Simulation summary

compound & space group & method & remark & result \\
\hline
aluminogermanate sodalite Na$_{4}$Al$_{3}$Ge$_{3}$O$_{12}$Cl & - & DFT (r2SCAN) & - & static dielectric constant 5.0 \\
Ca$_{2}$La$_{2}$MgTi$_{3}$O$_{12}$ & P1, No. 1 & DFT (r2SCAN) & signs depend on the cell's orientation & electro-optic tensor element r$_{43}$ 1.53 pm/V; electro-optic tensor element r$_{52}$ -1.49 pm/V; electro-optic tensor element r$_{13}$ -0.87 pm/V; electro-optic tensor element r$_{61}$ -0.41 pm/V; electro-optic tensor element r$_{63}$ -0.40 pm/V; electro-optic tensor element r$_{51}$ 0.32 pm/V \\